According to DFT-r2SCAN, Cu5Si2 in Cmcm has a heat of formation of 0.04 eV per atom. According to r2SCAN+rVV10, Y2MgTe4 in Imma has a heat of formation of -1.45 eV per atom. According to r2SCAN+U, 6H-CsMnF3 has a heat of formation of -3.02 eV per atom. At the DFT-r2SCAN level, Al2SnO4 in Ama2 shows a heat of formation of -2.68 eV per atom. According to DFT-r2SCAN, Zr3GaC2 in P63/mmc has a heat of formation of -0.92 eV per atom. According to DFT-r2SCAN, La2Co7 in R-3m has a heat of formation of 0.06 eV per atom. At the r2SCAN0 level, Ba11Sr4YO16 in I4/mmm shows a heat of formation of -2.79 eV per atom. At the r2SCAN+U level, V2Si4O11 in P-1 shows a heat of formation of -2.86 eV per atom.